DFT results

GGA-PBEsol run on Sr2PtI (P21/m, No. 11) finished: lattice parameter along the a axis = 6.229 Å, b-axis lattice constant = 4.488 Å, c-axis length = 9.163 Å, ρ = 6.552 g/cm^3, average nearest-neighbour interatomic distance = 3.110 Å, β angle of the conventional unit cell = 100.3 deg
PBEsol+DMFT run on Ba2VO4 (I4/mmm, No. 139), biaxial ε_∥ = +3%, (100) plane finished: calculated band gap = 0.0 eV